Calculated properties

Compound	Symmetry	Functional	Computed minimum vertical gap between the valence and conduction bands [eV]
In3AsTe2I2	P3m1	HSE06	1.22
CaCuAs	P63/mmc	r2SCAN+rVV10	0.96